DFT results

When Li2NiO3 in C2/m, No. 12 is calculated with DFT-HSE06, the calculated direct band gap is 3.201 eV. We ran DFT (LDA) on tellurium at the selenium position (Te_Se) in MgAl2Se4 in I-42m, No. 121 (1 in every 20 substituted) (remark: doubtful: it includes the strain energy of another functional's geometry) and found that its substitution energy E_sub is 0.9 eV. When nickel at the niobium position (Ni_Nb) in D022 niobium trialuminide in I4/mmm, No. 139 (1 in every 9 substituted) is calculated with MACE-MPA-0 (machine-learned potential), the substitution energy E_sub is 1.5 eV. When strontium at the potassium position (Sr_K) (site 1 of 2) in RbK2BiI6 in R3, No. 146 (1 in every 8 substituted) is calculated with DFT-r2SCAN, the substitution energy E_sub is -0.3 eV. We ran DFT-HSE06 on Y2CoIr2Rh in C2/m and found that its ΔH_f is -0.6 eV atom⁻¹. When a neutral copper interstitial (Cu_i) in wurtzite zinc sulfide in P63mc, No. 186 (36-atom supercell, S-rich conditions) is calculated with PET-OMat-S+D3(BJ) (machine-learned potential), the E_f is 2.1 eV. We ran DFT-PBEsol on platinum at the gold position (Pt_Au) (6-fold site) in Au7ZnIn2Sb2 in Fmmm, No. 69 (1 in every 14 substituted) (remark: doubtful: it relaxed to a cell whose proportions differ from the given one's by over 8%) and found that its electronic density of states near the Fermi level (within about 0.4 eV) is 0.352 states/eV per atom. When a neutral tin-on-sulfur antisite defect (Sn_S) (next to 3 Sn) in a sheet of HfSn2S3Se3 (27-atom supercell) is calculated with HISS (remark: doubtful), the ionization potential (IP) is 6.0 eV. When the (100) surface of Zr3CP in Cmcm (6.9 Å film) is calculated with vdW-DF3-opt2, the electronic density of states near the Fermi level (within about 0.2 eV) is 0.848 states/eV per atom. When arsenic at the phosphorus position (As_P) (site 3 of 3) in La2Pd3AgP4 in P-4m2, No. 115 (12.5% As-doped) is calculated with vdW-DF2, the electronic density of states near the Fermi level (within about 0.4 eV) is 0.411 states/eV per atom. We ran HSE12s on the (010) surface of Rb2CdFCl3 in Immm (12.9 Å film) and found that its EA is 2.3 eV. We ran DFT-r2SCAN on Ti substituting for Al in MoAl12 in Im-3 (8.33% Ti) and found that its electronic density of states near the Fermi level (within about 0.4 eV) is 0.458 states/eV per atom. When IrSnTe4 in C2/m, No. 12 is calculated with optB88-vdW, the electronic density of states near the Fermi level (within about 0.2 eV) is 0.408 states/eV per atom. When Mg5PbNb2Ir8 in P4/mmm (far pair) is calculated with DFT-r2SCAN (remark: doubtful), the defect pairing energy (negative when pairing is favourable) is 0.749 eV. We ran DFT-PBEsol on Sr4Cu4Bi3Sb in Imm2 and found that its ΔH_f is -0.6 eV atom⁻¹. We ran DFT-HSE06 on Sn2GeSe3 in P3m1, No. 156 and found that its lattice parameter a is 4.123 Å, its unit-cell parameter c is 10.69 Å, its mass density is 5.771 g/cm3, its average distance from each atom to its closest neighbor is 2.793 Å and its minimum atomic pair distance r_min is 2.712 Å. When indium at the aluminum position (In_Al) in Ag5Al2 in P-1, No. 2 (1 in every 8 substituted) is calculated with DFT-HSE06, the electronic density of states near the Fermi level (within about 0.4 eV) is 0.241 states/eV per atom. We ran r2SCAN+SOC on Pt8ZnCd5Al2 in Amm2 (remark: doubtful: it includes the strain energy of another functional's geometry) and found that its ΔH_f is -0.5 eV atom⁻¹. When Au8Zn2Sn in C2/m is calculated with r2SCAN+SOC, the electronic density of states near the Fermi level (within about 0.4 eV) is 0.262 states/eV per atom. We ran DFT-r2SCAN on a neutral tin vacancy (V_Sn) in La3CoAl3Sn2 in P31m, No. 157 (27-atom supercell) and found that its average outward displacement of the defect's nearest neighbors is -0.034 Å and its largest displacement magnitude among host-lattice atoms is 0.122 Å. We ran DFT-r2SCAN on Zr2V2CuAg3Ga8 in Fmm2 (remark: doubtful: the cells may be in different spin or electronic states, so their differences needn't come from the stated change) and found that its atomic volume is 17 Å³ per atom. When scandium at the aluminum position (Sc_Al) in β1-Cu3Al in Fm-3m, No. 225 (1 in every 8 substituted) is calculated with PET-OMat-S (machine-learned potential), the substitution energy E_sub is 0.5 eV. We ran DFT-PBEsol on cobalt at the magnesium position (Co_Mg) in EuMg2H6 in P4/mmm, No. 123 (1 in every 8 substituted) and found that its lattice parameter a is 3.625 Å, its unit-cell parameter c is 7.850 Å, its average distance from the dopant site to its 5 nearest neighbors is 1.644 Å and its relative change in volume per atom is -3.972 %. We ran r2SCAN+rVV10 on a neutral hydrogen interstitial (H_i) in LaYPd2 in P4/mmm, No. 123 (32-atom supercell) and found that its electronic density of states near the Fermi level (within about 0.4 eV) is 0.707 states/eV per atom.